wurtzite BeO, hydrogen in an interstitial position (H_i), defect charge +1, point group C3v; HSE06 at r2SCAN's lattice; bond length H-O (at the defect): 0.954 Å; distance H···O (to the nearest acceptor that the defect's H faces): 2.147 Å
amorphous mixed oxide of indium, gallium and zinc in the atomic proportions 3:1:1, O atom (of a hydroxyl; neighbours Zn at 2.12 Å (which has 4 O), In at 2.20 Å (5 O), In at 2.27 Å (4 O); H at 0.985 Å; 0.99 Å from the defect) at interstitial H (charge -1; as a hydroxyl; nearest metals In at 2.5 Å, Zn at 2.7 Å, In at 2.7 Å, In at 2.8 Å and Zn at 3.1 Å); DFT (r2SCAN) (remark: such values missed their lab check; a learned potential made the glass; it may ionize in a larger cell; metals trap two of the electrons, and in HSE06 such forms are almost never as stable as charge +1); quadrupole coupling C_Q of ¹⁷O: -5.41 MHz; field-gradient asymmetry η: 0.26
polar orthorhombic (Pca21) HfO2 with Al on 12.5% of the cation sites and compensating vacancies on 3.12% of the O sites, with the dopants filling adjacent cation planes in turn, normal to the polar phase's b axis, stress-free, Hf28Al4O62 cell, uniform polarization reversal through the tetragonal structure; DFT (r2SCAN) (remark: not checked against measurements; the tetragonal structure is distorted); switching barrier: 72.1 meV per formula unit; energy of the reversed state relative to the start, with the dopants left in place: 49.7 meV per formula unit; spontaneous polarization (half the charge switched along c): 40.0 μC/cm²
zinc-blende CdS, antimony substitutional on cadmium (Sb_Cd); DD-RSH-CAM (remark: a further charge may be stable); highest stable charge: 3 e; lowest stable charge: 0.00 e
aqueous cleavage of the Si-H bond of Si-H at a corner of a ten-atom cage cut from silicon and capped with H, as on a (111) face (a cluster model of silicon) by F⁻, associative pathway, 3 additional explicit waters, etchant concentration 1 mol/L; ωB97M-V/C-PCM//B3LYP-D4 (remark: this method missed its lab check); Gibbs energy of the reactant complex relative to the separated reactants (25 °C): 40.6 kJ/mol; Gibbs energy of the first transition state relative to the separated reactants (Si-F forms, 25 °C): 54.1 kJ/mol; Gibbs energy of the first intermediate relative to the separated reactants (adduct, 25 °C): 50.2 kJ/mol; Gibbs energy of the second transition state relative to the separated reactants (Si-H breaks, 25 °C): 141.2 kJ/mol; Gibbs energy of the second intermediate relative to the separated reactants (with the bond broken and a new group on the center, 25 °C): 131.0 kJ/mol; Gibbs energy of the third transition state relative to the separated reactants (2 H transfers, 25 °C): 137.2 kJ/mol
dissociation of an isolated WFCl3 molecule into WFCl2 and Cl⁻ upon capture of a free electron; B2GP-PLYP-D3(BJ)//ωB97X-D3(BJ) (remark: not checked against measurements); thermochemical threshold energy at 0 K: 0.34 eV
polar orthorhombic (Pca21) Hf0.5Zr0.5O2 with Si on 3.12% of the cation sites, stress-free, one quasi-random Zr16Hf15SiO64 cell, lowest unconstrained path found for polarization reversal in 32 formula units; DFT (LDA) (remark: not checked against measurements); switching barrier: 19.1 meV per formula unit
the gas-phase dissociative electron attachment e⁻ + As(vinyl)2 → As(vinyl)⁻ + C2H3; r2SCAN-D4//ωB97X-D3(BJ) (remark: not checked against measurements); thermochemical threshold energy at 0 K: 1.89 eV
gaseous MoCp(NH2)2, name: diamido(cyclopentadienyl)molybdenum; ωB97M-V//ωB97X-D3(BJ) (remark: a ground state's spin is unsure); N 2p share of the orbital emptied by vertical ionization: 48 %; Mo 4d share of the orbital emptied by vertical ionization: 46 %; C 2p share of the orbital emptied by vertical ionization: 4 %; root-mean-square radius of the orbital emptied by vertical ionization: 1.7 Å
amorphous In-Ga-Zn oxide (In:Ga:Zn = 1:3:2), Ga atom (bonded to 4 O; 3.09 Å from the defect) at interstitial H (charge -1; as H on metal; nearest metals Zn at 1.6 Å, In at 2.1 Å, Ga at 2.4 Å, Ga at 3.1 Å and Ga at 3.2 Å); DFT (r2SCAN) (remark: such values missed their lab check; a learned potential made the glass; usually not the lowest form at this charge; includes a lasting rearrangement of the glass); quadrupole coupling C_Q of ⁷¹Ga: 12.6 MHz; field-gradient asymmetry η: 0.10
gaseous InCl2(NEtMe)⁻, doublet, anion of: dichloro(ethylmethylamido)indium; ωB97X-D3(BJ); In-Cl distance (center to ligand): 2.456 Å; In-N distance: 2.116 Å; Cl-In-Cl angle: 105 degrees; smallest Cl-In-N angle: 103 degrees; largest Cl-In-N angle: 109 degrees
BN (F-43m), pair made of a carbon substitutional on nitrogen and a nitrogen monovacancy (C_N–V_N), charge +2, atom: B with 1 C at 1.48 Å and 2 N at 1.49 Å, 1.5 Å from the defect; HSE06 ΔSCF on r2SCAN geometries (remark: such values missed their lab check, which had only other elements); core-level B 1s binding-energy shift (relative to the perfect crystal): 0.29 eV
clean Al(111) surface, N atom (in C2H6N; bonded to 2 C, and to Al of the surface) of the adsorbed product of the step Hf(NMe2)4 → Hf(NMe2)3* + NMe2*, adsorption density 0.91 nm⁻²; r2SCAN ΔSCF on r2SCAN+rVV10 geometries (remark: not checked against measurements; the product may have lower forms); core-level N 1s binding-energy shift (relative to N bonded to 2 C and Hf in gaseous Hf(NMe2)4, after adding the adsorbate-free surface's work function): -1.26 eV; initial-state part of the N 1s shift (relative to N bonded to 2 C and Hf in gaseous Hf(NMe2)4, after adding the adsorbate-free surface's work function): 0.69 eV; final-state (screening) part of the N 1s shift (relative to N bonded to 2 C and Hf in gaseous Hf(NMe2)4, after adding the adsorbate-free surface's work function): -1.95 eV
C-type Y2O3, hydrogen in an interstitial position (H_i), 0 charge state, S = 1/2, symmetry close to C3; PBEsol on HSE06 geometries (remark: this charge is never the stable one); net spin on all the H atoms: 0.52 electrons; net spin on all the O atoms: 0.46 electrons; net spin on all the Y atoms: 0.02 electrons
gas-phase dissociative electron attachment e⁻ + BH2(OSiMe3) → BH2 + OSiMe3⁻; ωB97M-V//ωB97X-D3(BJ) (remark: not checked against measurements); thermochemical threshold energy at 0 K: 3.68 eV
otherwise adsorbate-free Si0.75Ge0.25(001) 2×1 surface, epitaxially strained to Si (−1.0%), reaction Cl* + H* → HCl(g) (recombinative desorption) at neighbouring atoms of two dimers in one row (Ge-Cl and Ge-H), cell cross-section 2.36 nm² parallel to the surface; HSE06-D3(BJ)//r2SCAN+rVV10 (remark: not checked against measurements; one random arrangement of the alloy); reaction energy (to the separated products): 1.68 eV; reaction energy (to the adsorbed products, before desorption): 1.21 eV; desorption energy of the gaseous product: 0.47 eV
HfZrO4 (Pc), La on Hf's site, an ordered alloy, in its lowest form at each charge; DFT (r2SCAN) (remark: not checked against measurements); relaxation volume (charge -1, Fermi level at the valence band top): 14.8 Å³; relaxation volume (charge -1, Fermi level at the conduction band bottom): 12.8 Å³; slope of the formation energy with tensile biaxial strain in the (001) plane (charge -1, Fermi level at the valence band top): -263 meV/%; slope of the formation energy with tensile strain under uniaxial stress along [100] (charge -1, Fermi level at the valence band top): -56 meV/%
reaction Mo(CH2CHCH2)Cp(CO)2(g) + 3/2 (CH3)2NNH2(g) → Mo(s) + 13/6 CH3CHCH2(g) + 3/2 CH3NCH2(g) + 3/2 HCN(g) + 2 CO(g); RPBE//rev-vdW-DF2 (remark: this method missed its lab check, putting depositions too far uphill); electronic reaction energy: 2.21 eV; reaction free energy with each gas at 1 bar (200 °C): -2.03 eV; reaction free energy with each gas at 1 bar (300 °C): -2.82 eV; reaction free energy with each gas at 1 bar (400 °C): -3.60 eV
AlSc (Pm-3m), aluminum interstitial (Al_i), Al-Al dumbbell on the Al site, approximately along ⟨-111⟩; r2SCAN + dilute-defect thermodynamics with r2SCAN vibrations (remark: not checked against measurements); log10 of the equilibrium concentration per lattice site at 400 °C (stoichiometric crystal): -21.9; log10 of the equilibrium concentration per lattice site at 400 °C (0.2 at.% excess Al): -20.1; log10 of the equilibrium concentration per lattice site at 400 °C (0.2 at.% excess Sc): -23.6
Cu2O(100) model of Cu native oxide with 5.6 bridging OH nm⁻² compared with amorphous SiO2 with 4.1 OH nm⁻², initial uptake of tricarbonyl(trimethylenemethane)ruthenium after the inhibitor acetic acid (100 Pa; a full layer wherever it stays), P_prec = 10 Pa; transition-state theory on HSE06-D3(BJ)//r2SCAN+rVV10 (no better than guessing on published processes) (remark: r2SCAN+rVV10 missed its lab check on sticking probabilities; first steps on ideal surfaces, not a film's selectivity; one patch of a glass that a learned potential made; the reference surface relaxed to a lower form; the slab has a lower form; this approach missed its lab check on selectivity; uptake on SiO2 may be too high; uptake on oxidised Cu is rough); log10 of the uptake rate on oxidised Cu over that on SiO2 (150 °C): -0.4; log10 of the uptake rate on oxidised Cu over that on SiO2 (250 °C): -0.3
pair of neutral Co and Bi atoms in vacuum, pair energy minus the sum of the isolated-atom energies, lowest state found; scalar-relativistic MP2 (remark: not checked against measurements; lacks spin-orbit coupling, which matters here; far from CCSD(T), as second order isn't enough); interaction energy (1.4 Å apart): 29.89 eV; interaction energy (1.5 Å apart): 17.40 eV; interaction energy (1.6 Å apart): 9.384 eV
monoclinic ZrO2 (P21/c), Rh on Zr's site, net spin 3 μB at charge +2 and 2 μB at charge +1; DFT (r2SCAN) (remark: the same atoms are lower as another defect; such energies were too low in their lab check); vertical emission energy if radiative (electron capture at charge +2): 3.42 eV
4H-SiC (P63mc), silicon on the carbon site (Si_C), 4H polytype, charge 0, C3v symmetry, local vibrational mode: the 2nd highest of 2, 2-fold degenerate, in a phonon gap; HSE06 at r2SCAN's lattice (remark: its lab check passed, but had no case like this); harmonic wavenumber: 675 cm-1
adsorbate-free β-Ga2O3(010), ligand transfer O* + NbF5 → O-NbF4* + F*, which hands F to a top Ga atom (originally bonded to 3 O), simulation cell with a 1.37 nm² cross-section parallel to the surface; r2SCAN+rVV10 (remark: the saddle may be that of another motion; the surface is metastable, as it has a lower form); Bader charge of the reacting Ga atom at the transition state: 2.00 e; Bader charge of the reacting O atom at the transition state: -1.24 e; Bader charge of the reacting Nb atom at the transition state: 3.01 e; Bader charge of the reacting F atom at the transition state: -0.74 e
Si(110) surface with each topmost Si atom bonded to one H atom, etch step (*Si)(*SiH)2SiH + HF(g) → (*Si)(*SiH)SiHF + *SiH2 (HF breaking the Si-Si chain bond), computational cell spanning 1.25 nm² in the surface plane; transition-state theory on r2SCAN+rVV10 (remark: this method missed its lab check on barriers); log10 of the rate of crossing the barrier in s⁻¹ (from the gas at 1 Torr, per free site, 25 °C): -24.6; log10 of the rate of crossing the barrier in s⁻¹ (from the gas at 1 Torr, per free site, 250 °C): -12.6; log10 of the rate of crossing the barrier in s⁻¹ (from the gas at 1 Torr, per free site, 600 °C): -6.1; log10 of the rate constant of crossing the barrier in s⁻¹ (from the adsorbed state, 25 °C): -18.2
gas-phase ion-pair formation e⁻ + 1,3-C4H6 → CH2CHCHCH⁺ (rearranged) + H⁻ + e⁻, parent molecule: 1,3-butadiene; r2SCAN-D4//ωB97X-D3(BJ) (remark: not checked against measurements); thermochemical threshold energy at 0 K: 10.92 eV
polar orthorhombic HfO2 whose cation sites are 6.25% Gd and 6.25% Sc, with 3.12% of the O sites vacant to compensate, no applied stress, one SQS realization with cell contents Hf28Gd2Sc2O62; DFT (PBEsol) (remark: not checked against measurements); Hill bulk modulus: 209 GPa; Hill shear modulus: 96 GPa
Cl substituting for Ti at the metastable form of the coincidence interface of C54 TiSi2(001) with N-terminated TiN(111), substituting for Ti 1.3 Å from the interface plane, one solute atom per 1.38 nm², matched at 7:19 surface cells, rotated by 4.2°, TiN strained by -3.1% and -3.6%, with a the shortest axis and c the longest; DFT (r2SCAN) (remark: not checked against measurements; an idealized interface, with no sites tried inside the TiN; the clean interface may be only metastable; the solute relaxes over 1 Å off that site); segregation energy from a substitutional site in bulk TiSi2 (negative if bound): -2.10 eV
amorphous Al2O3 surface bearing 7.2 OH groups per nm², reaction HfI4 → HfI3* + I*, cell footprint 1.11 nm²; HSE06-D3(BJ)//r2SCAN+rVV10 (remark: r2SCAN+rVV10 missed its lab check on barriers; includes a surface proton's move; one patch of a glass that a learned potential made; other bonds change too; the slab has a lower form); activation barrier (from the adsorbed state): 0.31 eV
dried amorphous SiO2, with strained, exposed Si and 1.4 free OH per nm², N atom (bonded to 2 C and Si, and to Si of the surface) of intact adsorbed SiMe3(NEt2), coverage 0.69 per nm²; HSE06 ΔSCF on r2SCAN+rVV10 geometries (remark: not checked against measurements; one small patch, and a learned potential made the glass; the surface is metastable, as it has a lower form); core-level N 1s binding-energy shift (relative to N bonded to 2 C and Si in gaseous SiMe3(NEt2)): 2.51 eV
gas-phase reaction NbO(NH2)3 → NbO(NH2)2 + NH2; ωB97M(2)//PBE0-D3(BJ) (remark: not checked against measurements); bond dissociation enthalpy at 298 K: 394.3 kJ/mol
rock salt-type AlN:In (16.7% of cations), no applied stress, one SQS realization with cell contents Al40In8N48; DFT (PBEsol) (remark: the same calculation in r2SCAN+rVV10 missed its lab check); energy relative to the wurtzite phase: 346.7 meV per formula unit